DFT results

At the r2SCAN on r2SCAN+rVV10 geometries level, one triplet O2 molecule in organosilicate glass (SiCOH) with one methyl group to each Si (modelled as Si22C22O33H66) (at one cell's bottleneck, centred 1.68 Å from the nearest atom of the undisturbed glass, closest contact O to H 2.18 Å) (remark: not checked against measurements; the glass is a bond-switching model; the search can miss sites where the gas takes an electron or reacts; what the saddle joins is unconfirmed; the barrier is only a lower bound for its path; a lower path may be missing; the top is approximate, as no saddle converged) shows a barrier to permeation (highest point of the easiest path through the glass, relative to the free gas) of 0.53 eV and a barrier to diffusion (highest point of the easiest path through the glass, relative to the lowest site) of 0.55 eV.
According to PBE0-D3(BJ) on r2SCAN+rVV10 geometries, one HCl molecule in low-density SiO2 glass (at one cell's limiting aperture, a ring window of 9 Si and 9 O atoms, centered 2.72 Å from the closest atom of the undeformed glass, nearest contact H–O 2.71 Å) (remark: not checked against measurements; the glass is a bond-switching model; the top is approximate, as no saddle converged) has a barrier to permeation (highest point of the easiest path through the glass, relative to the free gas) of -0.09 eV and a barrier to diffusion (highest point of the easiest path through the glass, relative to the lowest site) of 0.30 eV.